First-principles data

We ran DFT-LDA on the (101) surface of Ti2NbBi (P42/mmc) and found that its E_surf is 1.8 J/m².
When Nb3Mo3AlSn (010) (#25) is calculated with r2SCAN+rVV10, the E_surf is 2.7 J/m².
We ran r2SCAN meta-GGA on NiPtSi2 (111) (#26) (no spin) and found that its E_surf is 1.6 J/m².
When tetragonal perovskite lead titanium oxide (001) is calculated with DFT (PBEsol), the E_surf is 0.7 J/m².
When PbBi6O12 (14-50) (#148) is calculated with r2SCAN meta-GGA (remark: perhaps lowered by a distortion), the E_surf is 0.3 J/m².
When KTa2Se4 (001) (#6) is calculated with DFT (PBEsol), the E_surf is 0.2 J/m².
We ran DFT (PBEsol) on the (11-3) surface of Pd3AgBi (P21/m) and found that its E_surf is 1.2 J/m².
When Fe4CoB2P (102) (#140) is calculated with r2SCAN meta-GGA, the E_surf is 2.0 J/m².
We ran r2SCAN meta-GGA on Rb2PbO3 (111) (#36) and found that its E_surf is 0.5 J/m².
When Li3MgGa2 (11-20) (#194) is calculated with r2SCAN meta-GGA, the E_surf is 0.7 J/m².
When orthorhombic lanthanum scandium oxide (121) is calculated with r2SCAN meta-GGA, the E_surf is 1.2 J/m².
When HfCoGa5 (112) (#123) (no spin) is calculated with r2SCAN meta-GGA, the E_surf is 1.1 J/m².
We ran r2SCAN meta-GGA on the (210) surface of aluminium oxide (Al2O3) (#60) and found that its E_surf is 1.8 J/m². In experiments on Al2O3 (phase not stated), the mean surface energy is 0.905 J/m² (polycrystal).
We ran r2SCAN+rVV10 on the (111) surface of lithium perchlorate (LiClO4) (#63) and found that its E_surf is 0.3 J/m².
We ran r2SCAN meta-GGA on Pt2Cu (210) (#62) and found that its E_surf is 1.7 J/m².
When Zr4Ga3Ge (110) (#25) is calculated with r2SCAN meta-GGA, the E_surf is 1.7 J/m².
We ran r2SCAN meta-GGA on Ti3P (120) (#86) and found that its E_surf is 2.1 J/m².
We ran r2SCAN meta-GGA on NdZnGa3 (100) (#107) and found that its E_surf is 0.9 J/m².
We ran r2SCAN meta-GGA on the (110) surface of BiMg2O2(PO4) (#63) and found that its E_surf is 1.1 J/m².
We ran r2SCAN meta-GGA on La2BC (51-2) (#12) and found that its E_surf is 0.8 J/m².
We ran r2SCAN meta-GGA on Sr3Ag4Ga4 (011) (#71) and found that its E_surf is 0.7 J/m².
We ran r2SCAN meta-GGA on K3TbF6 (10-2) (#14) and found that its E_surf is 0.3 J/m².
When the (221) surface of TiMoTc2 (Fm-3m) is calculated with r2SCAN meta-GGA, the E_surf is 3.2 J/m².
We ran r2SCAN meta-GGA on Ti3ON (10-2) (#6) and found that its E_surf is 1.2 J/m².